Computed values

crystal  space group  system  functional  result
Ga4Al4N7P  Cm  +1.2% biaxial strain in the (010) plane  PBEsol  lattice parameter a 22.02 Å; length of lattice vector b 3.204 Å; cell parameter along the c axis 5.670 Å; crystallographic density Dx 4.429 g/cc; nearest-neighbor distance averaged over all atoms 1.939 Å; minimum first-shell distance around Ga 1.958 Å
BaSrAl7Ge  P4mm  +1% (001) biaxial strain  PET-OMat-S (machine-learned potential)  strain energy per atom 1.123 meV per atom; average in-plane stress (tensile positive) 0.798 GPa